DFT results

Calculations on an O atom (bonded to 1 In, 2 Ga and 1 Zn; 3.19 Å from the defect) at an O vacancy (charge +2; the missing O was bonded to 2 In and 1 Ga; nearest metals In at 2.2 Å, Ga at 2.5 Å, In at 2.5 Å, Zn at 3.4 Å and In at 3.9 Å) in amorphous InGaZnO_x (In/Ga/Zn molar ratio 1/1/2) with r2SCAN (remark: not checked against measurements; a learned potential made the glass; includes a lasting rearrangement of the glass; without the cell's charged background, about 0.2 eV higher per unit of positive charge; with the core hole its sign may differ) yield an initial-state contribution to the O 1s binding energy shift from the average over O atoms in the defect-free film of 0.86 eV and a change in the atom's initial-state O 1s binding energy on introducing the defect of 0.27 eV.

Calculations on an O atom (bonded to 1 In, 2 Ga and 1 Zn; 3.18 Å from the defect) at interstitial H (charge -1; as a hydroxyl; nearest metals Ga at 2.4 Å, Zn at 2.8 Å, In at 2.9 Å, Ga at 3.0 Å and Ga at 3.2 Å) in InGaZnO$_{4}$ in a low-density amorphous state at 5.24 g/cm³ with r2SCAN (remark: not checked against measurements; a learned potential made the glass; it may ionize in a larger cell; metals trap two of the electrons, and in HSE06 such forms are almost never as stable as charge +1; includes a lasting rearrangement of the glass; without the cell's charged background, about 0.2 eV higher per unit of positive charge; with the core hole its sign may differ) yield an initial-state contribution to the O 1s binding energy shift from the average over O atoms in the defect-free film of -0.68 eV and a change in the atom's initial-state O 1s binding energy on introducing the defect of -0.19 eV.

Calculations on an O atom (bonded to 3 In; 2.97 Å from the defect) at an O vacancy (charge +2; the missing O was bonded to 4 In; nearest metals In at 2.2 Å, In at 2.4 Å, In at 2.4 Å, In at 2.7 Å and In at 4.0 Å) in amorphous In2O3 with r2SCAN (remark: not checked against measurements; a learned potential made the glass; without the cell's charged background, about 0.2 eV higher per unit of positive charge; with the core hole its sign may differ) yield an initial-state contribution to the O 1s binding energy shift from the average over O atoms in the defect-free film of 0.04 eV and a change in the atom's initial-state O 1s binding energy on introducing the defect of 0.22 eV.

Calculations on an O atom (bonded to 1 In and 3 Zn; 3.05 Å from the defect) at an O vacancy holding one H (charge -1; as H on metal; the missing O was bonded to 2 In, 1 Ga and 1 Zn; nearest metals Ga at 2.0 Å, In at 2.2 Å, In at 2.2 Å, Zn at 2.3 Å and In at 3.4 Å) in amorphous In-Ga-Zn oxide (In:Ga:Zn = 5:1:3) with r2SCAN (remark: not checked against measurements; a learned potential made the glass; it may ionize in a larger cell; metals trap two of the electrons, and in HSE06 such forms are almost never as stable as charge +1; without the cell's charged background, about 0.2 eV higher per unit of positive charge; with the core hole its sign may differ) yield an initial-state contribution to the O 1s binding energy shift from the average over O atoms in the defect-free film of -0.49 eV and a change in the atom's initial-state O 1s binding energy on introducing the defect of -0.22 eV.

With r2SCAN, we obtain for an O atom (of a hydroxyl; neighbours Zn at 2.03 Å (which has 4 O), Zn at 2.12 Å (4 O), Zn at 2.13 Å (4 O); H at 0.972 Å; 0.97 Å from the defect) at interstitial H (charge +1; as a hydroxyl; nearest metals Zn at 2.5 Å, Zn at 2.5 Å, Zn at 2.5 Å, Zn at 2.9 Å and Ga at 2.9 Å) in amorphous Ga-Zn mixed oxide with a molar Ga-to-Zn ratio of 1:2 (remark: not checked against measurements; a learned potential made the glass; without the cell's charged background, about 0.2 eV higher per unit of positive charge; with the core hole its sign may differ) an initial-state contribution to the O 1s binding energy shift from the average over O atoms in the defect-free film of 1.07 eV and a change in the atom's initial-state O 1s binding energy on introducing the defect of 1.27 eV.

With r2SCAN, we obtain for an O atom (bonded to 2 In and 1 Ga; 3.19 Å from the defect) (the lower in shift of 2 such) at an O vacancy (charge 0; the missing O was bonded to 3 In and 1 Ga; nearest metals In at 1.9 Å, In at 2.2 Å, In at 2.5 Å, Ga at 3.1 Å and Ga at 3.5 Å) in amorphous In-Ga mixed oxide with a molar In-to-Ga ratio of 3:1 (remark: not checked against measurements; a learned potential made the glass; it may ionize in a larger cell; includes a lasting rearrangement of the glass; with the core hole its sign may differ) an initial-state contribution to the O 1s binding energy shift from the average over O atoms in the defect-free film of -0.23 eV and a change in the atom's initial-state O 1s binding energy on introducing the defect of -0.28 eV.

With r2SCAN, we obtain for an O atom (bonded to 1 In and 2 Ga; 2.48 Å from the defect) at an O vacancy holding two H (charge 0; as two H on metals; the missing O was bonded to 3 Ga; nearest metals Ga at 2.0 Å, Ga at 2.0 Å, Ga at 2.5 Å, Ga at 3.2 Å and Ga at 3.6 Å) in amorphous In-Ga mixed oxide with a molar In-to-Ga ratio of 1:5 (remark: not checked against measurements; a learned potential made the glass; with the core hole its sign may differ) an initial-state contribution to the O 1s binding energy shift from the average over O atoms in the defect-free film of 0.24 eV and a change in the atom's initial-state O 1s binding energy on introducing the defect of -0.11 eV.

With r2SCAN, we obtain for an O atom (bonded to 1 In, 1 Ga and 2 Zn; 3.18 Å from the defect) at interstitial H (charge -1; as H on metal; nearest metals Zn at 1.7 Å, Zn at 1.7 Å, Zn at 1.8 Å, In at 2.9 Å and Zn at 3.3 Å) in amorphous InGaZnO_x (In/Ga/Zn molar ratio 5/1/6) (remark: not checked against measurements; a learned potential made the glass; usually not the lowest form at this charge; includes a lasting rearrangement of the glass; without the cell's charged background, about 0.2 eV higher per unit of positive charge; with the core hole its sign may differ) an initial-state contribution to the O 1s binding energy shift from the average over O atoms in the defect-free film of 0.02 eV and a change in the atom's initial-state O 1s binding energy on introducing the defect of -0.02 eV.

Calculations on an O atom (bonded to 2 In, 1 Ga and 1 Zn; 2.89 Å from the defect) at interstitial H (charge +1; as a hydroxyl; nearest metals In at 2.6 Å, Zn at 2.7 Å, In at 2.7 Å, Ga at 2.7 Å and In at 2.8 Å) in amorphous In-Ga-Zn oxide (In:Ga:Zn = 3:1:1) with r2SCAN (remark: not checked against measurements; a learned potential made the glass; without the cell's charged background, about 0.2 eV higher per unit of positive charge; with the core hole its sign may differ) yield an initial-state contribution to the O 1s binding energy shift from the average over O atoms in the defect-free film of 0.27 eV and a change in the atom's initial-state O 1s binding energy on introducing the defect of 0.09 eV.

Calculations on an O atom (bonded to 2 In and 1 Zn; 3.10 Å from the defect) at interstitial H (charge -1; as a hydroxyl; nearest metals Zn at 2.5 Å, In at 2.6 Å, In at 2.6 Å, In at 3.0 Å and In at 3.3 Å) in amorphous InGaZnO_x (In/Ga/Zn molar ratio 10/1/1) with r2SCAN (remark: not checked against measurements; a learned potential made the glass; it may ionize in a larger cell; metals trap two of the electrons, and in HSE06 such forms are almost never as stable as charge +1; without the cell's charged background, about 0.2 eV higher per unit of positive charge; with the core hole its sign may differ) yield an initial-state contribution to the O 1s binding energy shift from the average over O atoms in the defect-free film of -0.05 eV and a change in the atom's initial-state O 1s binding energy on introducing the defect of 0.42 eV.

With r2SCAN, we obtain for an O atom (bonded to 2 In and 1 Zn; 3.19 Å from the defect) at interstitial H (charge -1; as a hydroxyl; nearest metals Zn at 2.5 Å, In at 2.6 Å, In at 2.7 Å, Zn at 2.8 Å and In at 2.8 Å) in amorphous In-Zn mixed oxide with a molar In-to-Zn ratio of 1:1 (remark: not checked against measurements; a learned potential made the glass; it may ionize in a larger cell; metals trap two of the electrons, and in HSE06 such forms are almost never as stable as charge +1; includes a lasting rearrangement of the glass; without the cell's charged background, about 0.2 eV higher per unit of positive charge; with the core hole its sign may differ) an initial-state contribution to the O 1s binding energy shift from the average over O atoms in the defect-free film of -0.54 eV and a change in the atom's initial-state O 1s binding energy on introducing the defect of 0.04 eV.

Calculations on an O atom (bonded to 4 In; 2.93 Å from the defect) at an O vacancy (charge +2; the missing O was bonded to 2 In, 1 Ga and 1 Zn; nearest metals Ga at 1.7 Å, Zn at 2.1 Å, In at 2.4 Å, In at 2.5 Å and In at 3.5 Å) in amorphous In-Ga-Zn oxide (In:Ga:Zn = 2:3:1) with r2SCAN (remark: not checked against measurements; a learned potential made the glass; includes a lasting rearrangement of the glass; without the cell's charged background, about 0.2 eV higher per unit of positive charge; with the core hole its sign may differ) yield an initial-state contribution to the O 1s binding energy shift from the average over O atoms in the defect-free film of -0.57 eV and a change in the atom's initial-state O 1s binding energy on introducing the defect of -0.15 eV.

Calculations on an O atom (of a hydroxyl; neighbours Ga at 1.94 Å (which has 4 O), In at 2.15 Å (5 O); H at 0.970 Å; 0.97 Å from the defect) at interstitial H (charge -1; as a hydroxyl; nearest metals Ga at 2.4 Å, In at 2.6 Å, Ga at 2.9 Å, Ga at 3.0 Å and Ga at 3.1 Å) in amorphous In-Ga mixed oxide with a molar In-to-Ga ratio of 1:1 with r2SCAN (remark: not checked against measurements; a learned potential made the glass; metals trap two of the electrons, and in HSE06 such forms are almost never as stable as charge +1; includes a lasting rearrangement of the glass; without the cell's charged background, about 0.2 eV higher per unit of positive charge; with the core hole its sign may differ) yield an initial-state contribution to the O 1s binding energy shift from the average over O atoms in the defect-free film of 0.78 eV and a change in the atom's initial-state O 1s binding energy on introducing the defect of 0.76 eV.

With r2SCAN, we obtain for an O atom (bonded to 3 In and 1 Ga; 2.74 Å from the defect) at interstitial H (charge -1; as a hydroxyl; nearest metals Zn at 2.3 Å, In at 2.6 Å, In at 2.7 Å, In at 3.0 Å and In at 3.0 Å) in amorphous InGaZnO_x (In/Ga/Zn molar ratio 2/1/1) (remark: not checked against measurements; a learned potential made the glass; it may ionize in a larger cell; metals trap two of the electrons, and in HSE06 such forms are almost never as stable as charge +1; without the cell's charged background, about 0.2 eV higher per unit of positive charge; with the core hole its sign may differ) an initial-state contribution to the O 1s binding energy shift from the average over O atoms in the defect-free film of -0.09 eV and a change in the atom's initial-state O 1s binding energy on introducing the defect of -0.43 eV.